PET-OMat-S (machine-learned potential) gives Hf2CoIrNi2Si6 in R3m (SL with (m, n) = (1, 1)) an elastic stiffness constant C44 of 26.13 GPa, a Hill-averaged Poisson ratio of 0.372, an aggregate compressional wave velocity V_P of 5.111 km/s, a v_t (polycrystal) of 2.305 km/s and a Debye temperature from elastic constants of 312.2 K.
DFT-r2SCAN gives MoSi2-type Cr2Al an elastic stiffness constant C44 of 108.2 GPa, a Hill-averaged Poisson ratio of 0.259, an aggregate compressional wave velocity V_P of 7.757 km/s, a v_t (polycrystal) of 4.423 km/s and a Debye temperature from elastic constants of 633.2 K.
DFT-r2SCAN predicts that wurtzite GeC in P63mc has an elastic stiffness constant C44 of 134.7 GPa, a Hill-averaged Poisson ratio of 0.166, an empirical Vickers hardness estimate of 24.50 GPa, an aggregate compressional wave velocity V_P of 8.292 km/s, a v_t (polycrystal) of 5.248 km/s and a Debye temperature from elastic constants of 752.3 K.
MACE-MPA-0 (machine-learned potential) gives LaRhPdBiAs in P4/nmm an elastic stiffness constant C44 of 21.48 GPa, a max. Γ phonon freq. (computed cell) of 209.7 cm-1, a Hill-averaged Poisson ratio of 0.371, an aggregate compressional wave velocity V_P of 3.584 km/s, a v_t (polycrystal) of 1.623 km/s and a Debye temperature from elastic constants of 194.5 K.
PET-OMat-S (machine-learned potential) predicts that Hf2NiCu3AlGa in P3m1 (SL with (m, n) = (1, 1)) has an elastic stiffness constant C44 of 63.69 GPa, a max. Γ phonon freq. (computed cell) of 322.1 cm-1, a Hill-averaged Poisson ratio of 0.296, an aggregate compressional wave velocity V_P of 4.744 km/s, a v_t (polycrystal) of 2.554 km/s and a Debye temperature from elastic constants of 344.4 K.
HSE12s predicts that FrZnAs in P-6m2 has an elastic stiffness constant C44 of 12.27 GPa, a Hill-averaged Poisson ratio of 0.230, an aggregate compressional wave velocity V_P of 3.062 km/s, a v_t (polycrystal) of 1.813 km/s and a Debye temperature from elastic constants of 187.9 K.
MACE-MPA-0 (machine-learned potential) predicts that BaPtGaSn2 in I4mm has an elastic stiffness constant C44 of 31.80 GPa, a Hill-averaged Poisson ratio of 0.289, an aggregate compressional wave velocity V_P of 3.380 km/s, a v_t (polycrystal) of 1.843 km/s and a Debye temperature from elastic constants of 206.8 K.
MACE-MPA-0 (machine-learned potential) gives ErIrGe3 in I4mm an elastic stiffness constant C44 of 22.75 GPa, a max. Γ phonon freq. (computed cell) of 259.4 cm-1, a Hill-averaged Poisson ratio of 0.385, an aggregate compressional wave velocity V_P of 3.896 km/s, a v_t (polycrystal) of 1.686 km/s and a Debye temperature from elastic constants of 211.6 K.
When SrO (Fm-3m) is measured, the Poisson's ratio is 0.212 (300 K, Hill average of single-crystal elastic constants) and the transverse speed of sound is 3.43 km/s (300 K, Hill average of single-crystal elastic constants). When SrO (rock salt, Fm-3m) is measured, the longitudinal speed of sound is 5.77 km/s (polycrystal) and the Debye temperature is 446 K (calorimetric, from very high temperature heat capacity). DFT-HSE06 predicts that strontium monoxide in P63/mmc has an elastic stiffness constant C44 of 35.07 GPa, a Hill-averaged Poisson ratio of 0.271, an aggregate compressional wave velocity V_P of 5.480 km/s, a v_t (polycrystal) of 3.069 km/s and a Debye temperature from elastic constants of 396.7 K.
PET-OMat-S (machine-learned potential) predicts that Ti3MoCu2 in P4/mmm has an elastic stiffness constant C44 of 37.97 GPa, a Hill-averaged Poisson ratio of 0.368, an aggregate compressional wave velocity V_P of 5.215 km/s, a v_t (polycrystal) of 2.386 km/s and a Debye temperature from elastic constants of 324.4 K.
PET-OMat-S (machine-learned potential) gives TaNbFe2Ni4 in P4/mmm (1 + 1 superlattice) an elastic stiffness constant C44 of 132.5 GPa, a Hill-averaged Poisson ratio of 0.268, an aggregate compressional wave velocity V_P of 5.508 km/s, a v_t (polycrystal) of 3.103 km/s and a Debye temperature from elastic constants of 444.7 K.
EAM (force field) predicts that Ni4CuAu in P-3m1 (1 + 1 superlattice) has an elastic stiffness constant C44 of 41.67 GPa, a Hill-averaged Poisson ratio of 0.347, an aggregate compressional wave velocity V_P of 4.218 km/s, a v_t (polycrystal) of 2.039 km/s and a Debye temperature from elastic constants of 295.3 K.